We ran r2SCAN on r2SCAN+rVV10 geometries on adsorbed atomic N on bare TiN(100) (coverage 0.86 per nm²) (remark: a bond of the surface opens) and found that its work function Φ of the adsorbate/substrate system is 3.03 eV.
When perovskite (BaTiO3)_8 containing 2 substitutional Ca at Ba positions (stress-free P4mm structure, one SQS configuration) is calculated with HSE06 on r2SCAN+rVV10 geometries (remark: not checked against measurements), the calculated energy gap is 3.42 eV.
We ran rev-vdW-DF2 on CH3Cl(a) → CH3(a) + Cl(a) on the W(110) facet (remark: a structure isn't fully relaxed) and found that its breaking C-Cl bond distance at the TS is 2.43 angstrom, its abs(ν_imag) at the TS, rigid slab is 166 cm⁻¹, its Q_ads^TS (Bader, net) is -0.48 e and its E_ZPE(TS) − E_ZPE(IS) is -0.11 eV.
We ran r2SCAN+rVV10 on the reaction [C4H8O]* + Mo(CO)6 → [C4H8O]Mo(CO)5* + CO at a full inhibitor layer of butanal (bound by butanal → C4H8O*; 0.9 per nm²) on a-Si3N4 with 4.3 NH2/nm² and 4.3 NH/nm² (lateral cell area: 1.16 nm²) (remark: not checked against measurements; its edge-sharing tetrahedra may be unusually reactive; one patch of a glass that a learned potential made; the separated products may be too high; the slab has a lower form) and found that its E(separated products) − E(separated reactants) is 1.58 eV.
When interstitial Co in GeSi3 (P-4m2) (an ordered alloy) is calculated with r2SCAN with HSE06 band edges (remark: a lower state may be missing; this method missed its lab check), the highest thermodynamically stable charge state is 1 e and the lower end of the stable charge-state range is 0.00 e.
When an O atom (bonded to 2 In and 1 Ga; 2.34 Å from the defect) at an O vacancy holding two H (charge +2; as one H on metal and a hydroxyl; the missing O was bonded to 2 In, 1 Ga and 1 Zn; nearest metals In at 2.1 Å, Zn at 2.2 Å, In at 2.2 Å, Ga at 2.4 Å and Ga at 3.7 Å) in amorphous In-Ga-Zn oxide (In:Ga:Zn = 10:1:1) is calculated with DFT-r2SCAN (remark: such values missed their lab check; a learned potential made the glass), the oxygen-17 quadrupolar coupling C_Q is 4.37 MHz and the ηQ is 0.67.
When SiMe4 adsorbed on hydroxylated monoclinic ZrO2(-111), with 4.5 bridging OH per nm² (coverage 0.75 × 10¹⁴ cm⁻², molecular state) is calculated with r2SCAN+rVV10, the smallest interatomic distance between non-bonded adsorbate H and surface Zr atoms is 2.80 angstrom.
We ran LAK on r2SCAN geometries on an O atom (neighbours Ga at 1.84 Å (which has 3 O), Zn at 1.97 Å (4 O), In at 2.15 Å (4 O); 2.6 Å from the defect) at an O vacancy holding one H (charge 0; as H on metal; the missing O was bonded to 1 Ga and 2 Zn; nearest metals Ga at 1.7 Å, Zn at 2.1 Å, In at 2.6 Å, Zn at 3.0 Å and Zn at 3.4 Å) in amorphous InGaZnO4 (remark: not checked against measurements; a learned potential made the glass; this form is never the stable one in HSE06) and found that its A_iso(¹⁷O) is -78.0 MHz, its smallest-magnitude ¹⁷O A-tensor principal component is -62.0 MHz, its principal value of A(¹⁷O) with the second-largest magnitude is -62.0 MHz and its ¹⁷O hyperfine principal value (largest in magnitude) is -110 MHz.
We ran r2SCAN+rVV10 on a C atom (bonded to O and 2 C, and to Rh of the surface) of intact adsorbed acetone on pristine rhodium (111) substrate (surface concentration Γ = 1.01 nm⁻²) and found that its bond distance R(C–O) is 1.39 angstrom, its carbon–carbon bond length is 1.51 angstrom, its C(adsorbate)-Rh(surface) bond distance is 2.09 angstrom and its z − z(top heavy atom of the adsorbate-free surface) is 2.0 angstrom.
We ran r2SCAN-D4//ωB97X-D3(BJ) on the gas-phase dissociative ionization e⁻ + MoCp(CO)2 → Mo(CO)2⁺ + Cp + 2 e⁻ (remark: not checked against measurements) and found that its thermodynamic energy threshold E_thr at 0 K is 11.53 eV.
We ran rev-vdW-DF2 on an ordered monolayer of the alkene C20H40 (Si-H* + R-CH=CH2 → Si-CH2CH2R*, R = octadecyl) on Si(111), with one H on each top Si atom (3.91 molecules per nm², 2 per cell) (remark: this kind of calculation missed its lab check; such changes were mostly too negative) and found that its work function shift ΔΦ on coating (vacuum-level step, excluding band bending) is -0.75 eV.
When near-interface oxygen vacancy in a-SiO2/a-InGaZnO4 (a-InGaZnO4 side of interface 2, d = 2.2 Å) is calculated with HISS (remark: one site in one model; a metastable level in HSE06; the glass itself may hold the carrier; the same calculation in HSE06 missed its lab check), the Et − Ev (+1/0), a-InGaZnO4 is 2.72 eV.
When an O atom (bonded to C, and to 2 Mo of the surface) of intact adsorbed acetone on Mo(110), with half a layer of O in threefold hollows (2×1) (coverage 0.89 per nm²) is calculated with PBEsol ΔSCF on r2SCAN+rVV10 geometries (remark: not checked against measurements), the core-level O 1s binding-energy shift (relative to O bonded to C in gaseous acetone, after adding the adsorbate-free surface's work function) is 0.01 eV.
When a surface Hf atom (bonded to 4 O, and to Br of the adsorbate; 0.8 Å below the adsorbate-free surface's top heavy atom) beside reacted HBr (split into Br (on Hf) and H (on O)) on bare, unpassivated (001) surface of the monoclinic polymorph of HfO2 (surface concentration Γ = 0.95 nm⁻²) is calculated with r2SCAN ΔSCF on r2SCAN+rVV10 geometries (remark: its lab check passed, but had no case like this; the surface is metastable, as it has a lower form; its calibration, in a metal, may not carry over; other products may be lower; less sure for a transition metal in a compound), the Hf 4f7/2 core-level binding energy (CLBE, from the surface's pre-adsorption vacuum level, aligned to one measured peak) is 22.05 eV.
When the removal of one surface atom as GeCl(g) on initially clean Ge(100)-p(2×2) with buckled dimers after adsorption of 4.7 Cl atoms per nm² (lateral cell area of 1.28 nm²) is calculated with rev-vdW-DF2//r2SCAN+rVV10 (remark: not checked against measurements; an upper bound), the lowest-energy removal cost among the sites examined, any ligands taken off the surface is 3.92 eV.
When Ni substituting for Ga at an a-type threading edge dislocation (TED) in GaN (P63mc) (Burgers vector 1/3⟨11-20⟩, line along [0001], glide plane (1-100), core structure: 5/7 ring, one defect per 10.4 Å of line) is calculated with DFT-r2SCAN, the shortest interatomic distance from Ni in the bulk crystal (charge state 0) is 1.94 angstrom, the net charge on the nickel atom from Löwdin population analysis, for the bulk defect with total charge 0 is 1.37 e, the Hirshfeld moment on the Ni atom in the bulk crystal (q = 0) is 1.85 μB and the relaxation volume in the bulk, charge state 0 is -0.6 Å3.
When the gas-phase dissociative ionization e⁻ + IrCp(CO)(py) → Ir(CO)(py) + Cp⁺ + 2 e⁻ (py: pyridine) is calculated with r2SCAN-D4//ωB97X-D3(BJ) (remark: not checked against measurements), the thermodynamic energy threshold E_thr at 0 K is 11.24 eV.
When N_O in MgO (Fm-3m) (N_defect = 1e20 cm^-3, charge state -1, free-carrier scattering omitted) is calculated with r2SCAN + T-matrix and Boltzmann transport (remark: this method missed its lab check on dopants that give free carriers; the defect's scattering is probably a little low), the lattice thermal conductivity κL at 300 K including only the force-constant perturbation of the defect is 51.1 W/(m K).
When ε-ZrH2 (I4/mmm) (r2SCAN-relaxed structure) is calculated with PBEsol + Boltzmann transport with a constant mean free path (remark: not checked against measurements), the transverse Lorentz-force magnetoresistance Δρ/ρ (mean over three axes, B × MFP = 100 T nm) is 1.6 %, the transverse Lorentz-force magnetoresistance Δρ/ρ (mean over three axes, B × MFP = 1000 T nm) is 71 %, the three-axis-averaged longitudinal orbital magnetoresistance at Bλ = 100 T·nm is 0.89 % and the three-axis-averaged longitudinal orbital magnetoresistance at Bλ = 1000 T·nm is 24 %.
We ran ωB97X-D3(BJ) on gaseous Ir(MeCp)⁻ (quartet, anion of: (methylcyclopentadienyl)iridium) and found that its minimum center–ligand bond length r(Ir–C) is 2.245 angstrom and its longest Ir–C distance from the central atom to a ligand is 2.264 angstrom.
We ran r2SCAN on r2SCAN+rVV10 geometries on reacted BCl3 (split into BCl2 (on Al and O) and Cl (on Al)) on clean α-Al2O3(0001) (surface concentration Γ = 0.73 nm⁻²) (remark: other products may be lower) and found that its adsorbate-induced VL shift vs. the surface before adsorption is 0.75 eV.
We ran DFT-PBEsol on diffusion of the O_C-V_C complex in 3C-SiC (F-43m) (path: the lowest for long-range travel, charge +2) (remark: not checked against measurements) and found that its migration energy is 4.66 eV.
We ran r2SCAN+rVV10 on a tetragonal BaTiO3(001) thin film (space group P4mm) with rhodium (001) top and bottom electrodes shorted together (16 cation planes thick, ending in TiO2 below and BaO above, fcc Rh strained to fit the film, abrupt single-domain model, polarized toward the top interface, at the interface that the polarization points toward) (remark: not checked against measurements) and found that its density of atomic contacts across the interface between film-side Ba and electrode-side Rh is 31.8 per nm², its d_min(Ba_film–Rh_electrode) is 3.15 angstrom and its interatomic distance averaged over Ba(film)···Rh(electrode) contacts is 3.96 angstrom.
When an O atom (bonded to 3 In; 2.44 Å from the defect) at an O vacancy (charge 0; the missing O was bonded to 3 In; nearest metals In at 1.7 Å, In at 2.0 Å, In at 2.6 Å, Zn at 3.3 Å and In at 3.6 Å) in amorphous In-Ga-Zn oxide (In:Ga:Zn = 3:1:1) is calculated with DFT-r2SCAN (remark: not checked against measurements; a learned potential made the glass; with the core hole its sign may differ), the O 1s binding energy shift in the initial-state approximation, relative to the O mean in the pristine film is -0.08 eV and the initial-state O 1s core-level binding energy shift relative to the same atom in the defect-free structure is 0.19 eV.